Calculated properties

With r²SCAN molecular dynamics, we obtain for a primary Sb recoil in GaSb (No. 216) (individual trajectory, 144-atom cell, T = 0 K, struck atom bound to 4 Ga atoms and given 11.9 eV of kinetic energy, directed about 3° from [111] and 68° from the direction of a bonding partner, Ga atom 4.5 Å forward along the recoil axis at a lateral offset of 2.3 Å) a potential energy increase ΔU with respect to the ideal lattice after 7.8 fs of 0.41 eV, a potential energy increase ΔU with respect to the ideal lattice after 10.44 fs of 0.66 eV, a potential energy increase ΔU with respect to the ideal lattice after 15.8 fs of 1.21 eV, a potential energy increase ΔU with respect to the ideal lattice after 24.12 fs of 1.95 eV, a potential energy increase ΔU with respect to the ideal lattice after 35.7 fs of 2.80 eV and a potential energy increase ΔU with respect to the ideal lattice after 51.2 fs of 4.53 eV.
Calculations on a primary S recoil in WS2 (2H polytype, 3-fold W-coordinated, 150-atom supercell at 0 K, r2SCAN+rVV10 lattice constants, recoil along [-1 0.04 0.96 0.42], 4° from the nearest bond direction, impact parameter 0.2 Å to the W atom 2.4 Å ahead, single trajectory at a 17.2 eV recoil) with PBEsol on r²SCAN geometries (remark: not checked against measurements) yield an excess potential energy ΔE_pot over the pristine lattice at the trajectory's highest-energy snapshot of 14.74 eV.
With r²SCAN molecular dynamics, we obtain for a primary O recoil in InGaZnO4 (layered, Ga/Zn-ordered, axes b < a < c, PKA bonded to 1 Ga and 3 In, 182-atom supercell, 0 K, recoil ~3° off [001], 56° from the closest bond direction, impact parameter 1.7 Å to the O atom 4.5 Å ahead, single trajectory, recoil energy 15.7 eV) (remark: may be off, as a trajectory didn't conserve energy well) a potential energy increase ΔU with respect to the ideal lattice after 311.51 fs of 8.81 eV and a potential energy increase ΔU with respect to the ideal lattice after 469 fs of 7.83 eV.
Calculations on a recoiling Hf atom in HfO2 (monoclinic baddeleyite structure, axes a < b < c, β = 99°, bonded to 7 O, 192-atom cell at 0 K, kicked about 3° off [001], 31° from pointing at a bonded neighbour, on a line that passes 1.1 Å from the O atom 1.8 Å ahead, one trajectory after a recoil of 39.1 eV) with r²SCAN molecular dynamics yield a potential energy increase ΔU with respect to the ideal lattice after 8.18 fs of 3.32 eV, a potential energy increase ΔU with respect to the ideal lattice after 13.46 fs of 6.79 eV, a potential energy increase ΔU with respect to the ideal lattice after 18.91 fs of 9.20 eV, a potential energy increase ΔU with respect to the ideal lattice after 27.51 fs of 14.35 eV, a potential energy increase ΔU with respect to the ideal lattice after 40.96 fs of 14.49 eV and a potential energy increase ΔU with respect to the ideal lattice after 61.93 fs of 19.52 eV.